Computed values

GGA-PBE run on Pb1 Si5 Sn2 (Cm, #8) finished: formation energy = 0.2 eV per atom
PET-MAD-S 1.6 (machine-learned potential) run on Cl1 Na1 (P6₃/mmc, #194) finished: formation energy = -2.0 eV per atom; vs observed: Cl1 Na1 (halite, Fm-3m): formation enthalpy -411.15 kJ/mol (298 K)
LDA run on In4 S2 Se1 Te1 (P3m1, #156) finished: formation energy = -0.5 eV per atom
PET-MAD-S 1.6 (machine-learned potential) run on Na2NCl (P-6m2) finished: formation energy = -1.0 eV per atom